formula  system  method  remark  infrared band strength per cell for out-of-plane polarisation [km/mol]
α-cristobalite SiO2(101) slab bearing 4.9 single silanols (≡Si-OH) per square nanometer of surface  band of the O-H stretch of OH bonded to B (one mode per cell) at the reacting site before the step B-O-H* + Hf(NMe2)4 → B-O-Hf(NMe2)3* + HNMe2 (earlier: BCl3 binds at O-H and loses Cl as HCl, then H2O replaces the grafted group's Cl with OH, releasing HCl (twice)), A_cell = 1.6 nm²  rev-vdW-DF2  not checked against measurements  42
otherwise hydrogen-terminated Si(110) surface  band of the Si-H stretch of SiH bonded to three Si (one mode per cell) beside the reacting site before the step SiH3CH3(g) → SiH2CH3* + H* (at two bonded surface atoms (bare Si and bare Si)), A_cell = 1.3 nm²  r2SCAN+rVV10  not checked against measurements  7.8
InGaZnO4 (amorphous, surface OH: 6.9 nm⁻²)  band of the bend of OH bonded to Ga and In (mixed with the antisymmetric W-F stretch of F bonded to W; the 4th highest in wavenumber of 4 such; one mode per cell) at the reacting site before the step O-H* + O-WF5* → (O)2WF4* + HF (earlier: WF6 binds at O-H and loses F as HF), A_cell = 1.2 nm²  r2SCAN+rVV10  not checked against measurements; one small patch, and a learned potential made the glass  5.0
hydroxylated (-111) face of monoclinic-phase HfO2 with singly coordinated OH at 2.3 nm⁻² and bridging OH at 2.3 nm⁻²  band of the antisymmetric Hf-O stretch of O bonded to two Hf and Mo (one mode per cell) at the reacting site before the step O-MoF5* + H2O → O-MoF4(OH)* + HF (earlier: MoF6 binds at O-H and loses F as HF), A_cell = 1.3 nm²  PBEsol  not checked against measurements; other bonds also changed, which the equation doesn't show  2.9
β-Si3N4(0001) (NH2: 6.0 nm⁻², NH: 6.0 nm⁻²)  band of the Si-N stretch of NH2 bonded to Si (one mode per cell) at the reacting site before the step N-Hf(NH2)(NMe2)2* + NH3 → N-Hf(NH2)2(NMe2)* + HNMe2 (earlier: Hf(NMe2)4 binds at N-H and loses NMe2 as HNMe2, then NH3 replaces the grafted group's NMe2 with NH2, releasing HNMe2), A_cell = 1.5 nm²  rev-vdW-DF2  not checked against measurements  6.7
bare (110)-oriented W  band of the W-O stretch of O bonded to Mo and three W (mixed with the Mo-O stretch of O bonded to Mo and three W; the 2nd highest in wavenumber of 3 such; 2 modes per cell) at the reacting site after the step MoO2Cl* → MoO2* + Cl* (earlier: MoO2Cl2 dissociates at its bond to Cl), A_cell = 1.1 nm²  PBEsol  not checked against measurements; other bonds also changed, which the equation doesn't show; the product may have lower forms  0.7
bare (0001)-oriented Ru  band of the skeletal bend at C bonded to O, two Ru and W (the 2nd highest in wavenumber of 3 such; one mode per cell) at the reacting site before the step W(CO)5* → W(CO)4* + CO* (earlier: W(CO)6 dissociates at its bond to CO), A_cell = 1.0 nm²  r2SCAN+rVV10  not checked against measurements  0.0
bare Cu(100)  band of the symmetric N-C stretch of CH3 bonded to N (one mode per cell) at the reacting site after the step SiMe3(NMe2) → SiMe3* + NMe2*, 1.0 nm² cell  PBEsol  not checked against measurements; the product may have lower forms  8.4